Computed values

Task: estimate the r2SCAN+rVV10 result for Cs<sub>3</sub>AgCa<sub>2</sub>Cl<sub>9</sub> [P-3m1, #164].
Answer: principal EFG component V<sub>zz</sub> at the Ag site 0.28 ×10²¹ V/m², asymmetry parameter η of the Ag EFG tensor 0.00, principal EFG component V<sub>zz</sub> at the Ca site -0.35 ×10²¹ V/m², asymmetry parameter η of the Ca EFG tensor 0.00, absolute value of eQV_zz/h at the calcium nucleus 0.347 MHz and highest pure quadrupole resonance frequency of calcium 0.074 MHz

Task: estimate the r2SCAN+rVV10 result for AgAuSn2Te4 [P2/m].
Answer: mean imaginary dielectric constant ε₂ due to interband transitions at wavelengths of 800 to 2500 nm 18

Task: estimate the r2SCAN result for NbV3W2 [Cmmm].
Answer: CIE 1976 lightness 80, CIELAB a* (+ red, − green) -1, b* 1 and CIE 1976 a,b chroma 1

Q: What does r2SCAN give for YHfCu<sub>2</sub>Ga<sub>2</sub> [P-6m2, #187]?
A: The worst-axis resistivity scaling figure of merit ρ<sub>0</sub> × λ is 23.8 ×10⁻¹⁶ Ω m² and the spin polarization of the current is -3 %.